First-principles data

At the PBEsol level, CoFeGa2 (P21, no. 4) shows a mean distance between the gallium site and the 13 closest atoms of 2.650 Å.